Simulation summary

Zn<sub>5</sub>AuZr<sub>4</sub> [No. 12] by r2SCAN meta-GGA -> permittivity at 633 nm (ε1) -1.4, permittivity at 633 nm (ε2) 16
Ni<sub>5</sub>Co [No. 12] by r2SCAN meta-GGA -> mean Bader basin volume (Co) 10.3 Å³, mean Bader basin volume (Ni) 10.6 Å³
C<sub>10</sub>H<sub>28</sub>Cl<sub>2</sub>N<sub>2</sub>O<sub>2</sub>S<sub>2</sub> [No. 2] by r²SCAN+rVV10 -> field gradient Vzz (Cl) 2.72 ×10²¹ V/m², field gradient's asymmetry (Cl) 0.45, quadrupole coupling size (Cl) 5.37 MHz, highest NQR line (Cl) 2.77 MHz
InZr<sub>3</sub>N [No. 12] by r2SCAN meta-GGA -> colour CIELAB (L*) 77, colour CIELAB (a*) 0.00, colour CIELAB (b*) 0.00, colour CIELAB (C*) 0.00
VSb<sub>2</sub> [No. 140], Sb-121 Moessbauer spectrometry by r2SCAN meta-GGA -> isomer shift against InSb (Sb) -0.98 mm/s, quadrupole coupling (Sb) -4.44 mm/s, field gradient Vzz (Sb) 10.1 ×10²¹ V/m², field gradient's asymmetry (Sb) 0.48
Ag<sub>3</sub>MnP<sub>2</sub>O<sub>8</sub> [No. 2] by r²SCAN+U -> energy above hull 0.0 meV/atom, density 5.54 g/cm³
RhSbS<sub>4</sub> [No. 12] by HSE06 hybrid DFT -> calculated band gap 1.70 eV
La4Zn3O9 [Pnma] by r2SCAN meta-GGA -> mean electron effective mass 0.95 electron masses
CuAu5Zn8 [I-4] by r2SCAN meta-GGA -> mean Bader basin volume (Cu) 14.7 Å³, mean Bader basin volume (Au) 21.4 Å³, mean Bader basin volume (Zn) 12.6 Å³
In8Sb [I4/mmm] by r2SCAN meta-GGA -> mean Bader basin volume (In) 26.3 Å³, mean Bader basin volume (Sb) 31.5 Å³
NaPd2PtSi2 [Imm2] by r2SCAN meta-GGA -> states at the Fermi level per eV per atom of its element (Pd 4d) 0.15, states at the Fermi level per eV per atom of its element (Pt 5d) 0.22, states at the Fermi level per eV per atom of its element (Si 3p) 0.23
ZrYCa<sub>2</sub>As<sub>4</sub> [No. 10] by r2SCAN meta-GGA -> permittivity at 633 nm (ε1) 3.8, permittivity at 633 nm (ε2) 10